DFT results

HSE06 run on C substituting for O, with H added, near the a-SiO2/a-InGaZnO4 interface, in the amorphous InGaZnO4, 1.7 Å away from interface 1 (remark: one site in one model; shallow levels aren't counted; the passivant doesn't stay bonded at the defect; a nearby site is lower; a lower state of another sort isn't counted; includes a wider rearrangement of the stack; its depth differs with its charge) finished: most stable charge state over the full E_F range of the a-InGaZnO4 bandgap = 7 e
HISS run on Sn substituting for Ga, with H added, near the a-HfO2/a-InGaZnO4 interface, in the amorphous InGaZnO4, 1.2 Å away from interface 1 (remark: one site in one model; shallow levels aren't counted; includes a wider rearrangement of the stack) finished: most stable charge state over the full E_F range of the a-InGaZnO4 bandgap = 2 e